r2SCAN run on Mn2CuGa (P4/mmm) finished: highest magnetic moment on any atom = 3.70 μB, spontaneous magnetization = 0.00 T, magnitude of the spin polarisation of the Fermi-level density of states = 0.00 %, energy change from FM to the most stable non-FM ordering = -84.6 meV per magnetic atom
r2SCAN+rVV10 run on Zn2AlO2(AsO4) (Pmn21) finished: formation energy per atom = -2.02 eV/atom